DFT results

formula	case	theory	remark	result
amorphous Si3N4 with 4.3 NH2 and 4.3 NH per nm²	reaction [C2HN3]H* + RuO4 → [C2HN3]ORuO2(OH)* at a full inhibitor layer of 1,2,4-triazole (bound by triazole + NH2* → C2H2N3* + NH3; 3.4 per nm²), less one molecule per cell,, 1.16 nm² cell, gas at 10 Pa	transition-state theory on HSE06-D3(BJ)//r2SCAN+rVV10	not checked against measurements; its edge-sharing tetrahedra may be unusually reactive; one patch of a glass that a learned potential made; the slab has a lower form; with estimated vibrations	common logarithm of the net per-site reaction rate in s⁻¹ at 150 °C, competition from other reactions ignored -5.1; common logarithm of the net per-site reaction rate in s⁻¹ at 250 °C, competition from other reactions ignored -4.0; common logarithm of the net per-site reaction rate in s⁻¹ at 350 °C, competition from other reactions ignored -3.3
methylated a-SiO2 representing SiOCH, with surface densities of 2.8 nm⁻² for Si-CH3 and 1.4 nm⁻² for OH	reaction HexSH → C6H13S* + H* (by S-H scission, opening one of the surface's Si-O bonds; HexSH = hexanethiol), in-plane cell area 1.45 nm², pressure of the gas 10 Pa	transition-state theory on r2SCAN+rVV10	this method missed its lab check on sticking probabilities; one patch of a glass that a learned potential made; the product can fall back, so it assumes a further step that takes 1 s; the slab may have a lower form; with estimated vibrations	common logarithm of the net per-site reaction rate in s⁻¹ at 150 °C, competition from other reactions ignored -26.5; common logarithm of the net per-site reaction rate in s⁻¹ at 250 °C, competition from other reactions ignored -24.3; common logarithm of the net per-site reaction rate in s⁻¹ at 350 °C, competition from other reactions ignored -22.8; common logarithm of the net per-site reaction rate in s⁻¹ at 450 °C, competition from other reactions ignored -21.7
bare Cu(111) slab	reaction C6H13S* → C6H13* + S* at a full inhibitor layer of hexanethiol (bound by HexSH → C6H13S* + ½ H2; 6.1 per nm²), 1.48 nm² periodic slab model	transition-state theory on r2SCAN+rVV10	this method missed its lab check on layers' densities and losses; the product can fall back, so it assumes a further step that takes 1 s; the products may lie far above their lowest places	common logarithm of the net per-site reaction rate in s⁻¹ at 150 °C, competition from other reactions ignored -17.0; common logarithm of the net per-site reaction rate in s⁻¹ at 250 °C, competition from other reactions ignored -13.7; common logarithm of the net per-site reaction rate in s⁻¹ at 350 °C, competition from other reactions ignored -11.5; common logarithm of the net per-site reaction rate in s⁻¹ at 450 °C, competition from other reactions ignored -9.9
amorphous Al2O3 with 7.2 OH per 100 Å² of surface	reaction [C2H3O2]* + Mo(cht)(CO)3 → [C2H3O2]Mo(cht)(CO)2* + CO (Mo(cht)(CO)3 = tricarbonyl(cycloheptatriene)molybdenum) at a full inhibitor layer of acetic acid (bound by AcOH + OH* → C2H3O2* + H2O; 5.4 per nm²), less one molecule per cell,, in-plane cell area 1.11 nm², pressure of the gas 10 Pa	transition-state theory on ωB97M-V//r2SCAN+rVV10	not checked against measurements; from a constrained structure, not a true saddle; one patch of a glass that a learned potential made; the reference layer relaxed to a lower form; the slab has a lower form; with estimated vibrations	common logarithm of the net per-site reaction rate in s⁻¹ at 150 °C, competition from other reactions ignored -12.4; common logarithm of the net per-site reaction rate in s⁻¹ at 250 °C, competition from other reactions ignored -10.4; common logarithm of the net per-site reaction rate in s⁻¹ at 350 °C, competition from other reactions ignored -9.1
bare Ru(0001) slab	reaction [C4H9S]* + Ta(NMe2)5 → NMe2* + [C4H9S]Ta(NMe2)4 (Ta(NMe2)5 = pentakis(dimethylamido)tantalum) at a full inhibitor layer of butanethiol (bound by BuSH → C4H9S* + ½ H2; 5.7 per nm²), less one molecule per cell,, in-plane cell area 1.57 nm², pressure of the gas 10 Pa	transition-state theory on rev-vdW-DF2//r2SCAN+rVV10	not checked against measurements; a structure isn't fully relaxed; an inhibitor lifts off the surface, over an unknown barrier; from a constrained structure, not a true saddle; the final products' energy is unknown; with estimated vibrations	common logarithm of the net per-site reaction rate in s⁻¹ at 150 °C, competition from other reactions ignored -77.0; common logarithm of the net per-site reaction rate in s⁻¹ at 250 °C, competition from other reactions ignored -63.6; common logarithm of the net per-site reaction rate in s⁻¹ at 350 °C, competition from other reactions ignored -54.4
bare Mo(110) slab	reaction Mo(PhEt)2 → Mo(PhEt)* + PhEt* (Mo(PhEt)2 = bis(ethylbenzene)molybdenum) at a full inhibitor layer of acetylacetone (enol) (bound by Hacac → C5H7O2* + ½ H2; 3.3 per nm²), less one molecule per cell,, in-plane cell area 1.54 nm², pressure of the gas 10 Pa	transition-state theory on rev-vdW-DF2//r2SCAN+rVV10	not checked against measurements; a by-product's leaving isn't counted; a spectator ligand has slipped on or left its metal; from a constrained structure, not a true saddle; other bonds change too; the top may be a constrained point on the way into the layer; with estimated vibrations	common logarithm of the net per-site reaction rate in s⁻¹ at 150 °C, competition from other reactions ignored -29.2; common logarithm of the net per-site reaction rate in s⁻¹ at 250 °C, competition from other reactions ignored -24.0; common logarithm of the net per-site reaction rate in s⁻¹ at 350 °C, competition from other reactions ignored -20.5
bare Co(0001) slab	reaction MoF6 → MoF5* + F*, in-plane cell area 0.84 nm², pressure of the gas 10 Pa	transition-state theory on rev-vdW-DF2//r2SCAN+rVV10	this method missed its lab check on sticking probabilities; other bonds change too; the product can fall back, so it assumes a further step that takes 1 s	common logarithm of the net per-site reaction rate in s⁻¹ at 150 °C, competition from other reactions ignored 1.4; common logarithm of the net per-site reaction rate in s⁻¹ at 250 °C, competition from other reactions ignored 0.2; common logarithm of the net per-site reaction rate in s⁻¹ at 350 °C, competition from other reactions ignored -1.9; common logarithm of the net per-site reaction rate in s⁻¹ at 450 °C, competition from other reactions ignored -3.3
amorphous HfO2 with 6.7 OH per 100 Å² of surface	reaction MoO2Cl2 → MoO2Cl* + Cl* at a full inhibitor layer of butanethiol (bound by BuSH + OH* → C4H9S* + H2O; 3.3 per nm²), less one molecule per cell,, in-plane cell area 1.19 nm², pressure of the gas 10 Pa	transition-state theory on optB88-vdW//r2SCAN+rVV10	not checked against measurements; from a constrained structure, not a true saddle; in the adsorbed product the ligand only bridges to the surface; one patch of a glass that a learned potential made; the product can fall back, so it assumes a further step that takes 1 s; with estimated vibrations	common logarithm of the net per-site reaction rate in s⁻¹ at 250 °C, competition from other reactions ignored -2.6; common logarithm of the net per-site reaction rate in s⁻¹ at 400 °C, competition from other reactions ignored -5.1; common logarithm of the net per-site reaction rate in s⁻¹ at 550 °C, competition from other reactions ignored -6.6